formula	system	method	remark	result
GeS2 in non-crystalline form	one HCl molecule	transition-state theory on r2SCAN+rVV10	not checked against measurements; a learned potential made the glass; for the intact gas, which may also react with the glass; may be too low, as a cell with no path isn't counted; uncertain by an order of magnitude or more; a real film may be far more permeable; in some cells the top is approximate, as no saddle converged	4-cell median of log₁₀ permeability at 200 °C in the dilute limit, with permeability in mol·m/(m²·s·Pa) -19.4; 4-cell median of log₁₀ permeability at 400 °C in the dilute limit, with permeability in mol·m/(m²·s·Pa) -18.0
HfAl2O5 in non-crystalline form	one H2 molecule	transition-state theory on PBE0-D3(BJ) on r2SCAN+rVV10 geometries	not checked against measurements; a learned potential made the glass; for the intact gas, which may also react with the glass; may be too low, as a cell with no path isn't counted; uncertain by an order of magnitude or more; a real film may be far more permeable; in some cells one of the path's saddles is unconfirmed, so the barrier may be too low	4-cell median of log₁₀ permeability at 25 °C in the dilute limit, with permeability in mol·m/(m²·s·Pa) -41.6; 4-cell median of log₁₀ permeability at 200 °C in the dilute limit, with permeability in mol·m/(m²·s·Pa) -31.2; 4-cell median of log₁₀ permeability at 400 °C in the dilute limit, with permeability in mol·m/(m²·s·Pa) -26.0
a-Si:H supercell of composition H12Si108 (hydrogen atomic fraction 10%)	one H2 molecule, at one cell's bottleneck, in a ring of 13 Si atoms, centred 1.4 Å from the nearest atom of the undisturbed glass, closest contact H to H 1.62 Å	transition-state theory on r2SCAN+rVV10	not checked against measurements; a learned potential made the glass; for the intact gas, which may also react with the glass; uncertain by an order of magnitude or more; a real film may be far more permeable	log10 of that cell's dilute-gas permeability in mol/(m s Pa) at 25 °C -28.5; log10 of that cell's dilute-gas permeability in mol/(m s Pa) at 200 °C -22.6; log10 of that cell's dilute-gas permeability in mol/(m s Pa) at 400 °C -19.6
amorphous SiO2 of low density	one NO molecule	transition-state theory on PBE0-D3(BJ) on r2SCAN+rVV10 geometries	not checked against measurements; the glass is a bond-switching model; the search can miss sites where the gas takes an electron or reacts; uncertain by an order of magnitude or more; a real film may be far more permeable; in some cells what the saddle joins is unconfirmed, or the top is approximate, as no saddle converged	5-cell median of log₁₀ permeability at 25 °C in the dilute limit, with permeability in mol·m/(m²·s·Pa) -12.1; 5-cell median of log₁₀ permeability at 200 °C in the dilute limit, with permeability in mol·m/(m²·s·Pa) -12.7; 5-cell median of log₁₀ permeability at 400 °C in the dilute limit, with permeability in mol·m/(m²·s·Pa) -12.9; 5-cell median of log₁₀ permeability at 900 °C in the dilute limit, with permeability in mol·m/(m²·s·Pa) -13.0